Simulation summary

HSE06 run on HgSc2SeTe3 in P1 finished: lowest zone-center optical phonon frequency (negative if imaginary) = 27.55 cm^-1
PBEsol run on TiRuAl2 in F-43m, under 4 GPa finished: lowest zone-center optical phonon frequency (negative if imaginary) = 201.3 cm^-1, lattice thermal conductivity at 300 K, averaged over x, y and z = 16.11 W/m-K, mean κ_lat of the monoisotopic crystal at T = 300 K = 16.60 W/m-K
r2SCAN run on NiCu4 in I4/m finished: a-axis length = 5.604 Å, cell length c = 3.561 Å, mass density = 9.292 g/cm³, average distance from each atom to its closest neighbor = 2.500 Å, minimum first-shell distance around Cu = 2.499 Å, longest Cu–neighbour distance in the first coordination sphere = 2.523 Å
r2SCAN run on Ag9Li in P4/mmm, in the Ag9Cu lattice (remark: doubtful) finished: density of electronic states g(E) within roughly 0.2 eV on either side of the Fermi level = 0.243 states/eV per atom
PBEsol+D3(BJ) run on ordered Mg0.75Hg0.25S in P-43m, under 3 GPa finished: V/N = 21.9 Å³/atom
r2SCAN+D3(BJ) run on Al4P2AsSb in Amm2 finished: conduction-band effective mass = 0.28 m0
GFN1-xTB (tight binding) run on ordered GaP0.2As0.8 in Imm2 finished: G_H = 30.73 GPa, polycrystalline Young's modulus (Hill) = 78.53 GPa, Poisson's ratio ν_H in the Hill approximation = 0.278, empirical-model Hv = 4.640 GPa, polycrystalline longitudinal sound velocity = 4.580 km s⁻¹, v_t (polycrystal) = 2.540 km s⁻¹
PET-MAD-S 1.6 (machine-learned potential) run on AuCuF6 in R-3, applied [0001]–[11-20] shear of +3% finished: lowest zone-center optical phonon frequency (negative if imaginary) = 83.12 cm^-1
HSE06 run on ZnCdHg3STe4 in Cm finished: calculated bandgap = 0.45 eV
vdW-DF3-opt2 run on Al3NPAs in Imm2 (remark: doubtful) finished: directional harmonic mean hole mass ⟨1/m_h*⟩⁻¹ = 0.313 m0
GFN1-xTB (tight binding) run on GaAl5As6 in C222 finished: V/N = 22.1 Å³/atom
MACE-MPA-0 (machine-learned potential) run on TaCuAl in Imma finished: bulk modulus K = 190 GPa
PBEsol run on B4N3P in P3m1 finished: density of electronic states g(E) within roughly 0.2 eV on either side of the Fermi level = 0.090 states/eV per atom
optPBE-vdW run on MoCuAl in Fmmm finished: V/N = 14.6 Å³/atom
PBEsol run on SiSO in I212121 (remark: doubtful: the cell and its end members may not have kept one structure) finished: SiS2–SiO2 mixing energy (I-42d endmembers as reference) = 98.14 meV per atom
HSE06 run on Ca2BiBr in R-3m, uniaxially strained by -1% along [0001] (remark: without LO-TO splitting) finished: top zone-centre optical mode = 199 cm^-1
PBEsol run on ZnGa3Al4 in Imm2 finished: density of electronic states g(E) within roughly 0.2 eV on either side of the Fermi level = 0.358 states/eV per atom
r2SCAN run on AlInGaBAs4 in Pm, under 3 GPa finished: lowest zone-center optical phonon frequency (negative if imaginary) = 56.54 cm^-1
HISS run on CrAl4 in Im-3m finished: V/N = 17.6 Å³/atom
TM run on Zr2SiP3 in P-4m2 (remark: doubtful: it includes the strain energy of another functional's geometry) finished: enthalpy of formation = -1.02 eV per atom
LDA run on AgC2SeSO6F6 in P1 (remark: doubtful: it includes the strain energy of another functional's geometry) finished: enthalpy of formation = -1.14 eV per atom
HISS run on CsHgBiF6 in P312 finished: calculated direct band gap = 5.761 eV, G_H = 6.18 GPa, polycrystalline Young's modulus (Hill) = 16.92 GPa, C11 = 44.21 GPa, C12 = 35.22 GPa, C13 = 13.92 GPa
r2SCAN run on CaWO4 in I41/a finished: lowest zone-center optical phonon frequency (negative if imaginary) = 84.74 cm^-1, average ε_∞ = 3.605, mean long-wavelength refractive index = 1.899, optical birefringence (extraordinary minus ordinary) = 0.012 [experiment: electronic permittivity = 3.5 (single crystal, along c), refractive index = 1.92 (tetragonal, anisotropic), size of the birefringence = 0.017 (scheelite, single crystal, natural gem mineral)]
HSE06 run on Ca2RhPdZn in Cm finished: calculated bandgap = 0.00 eV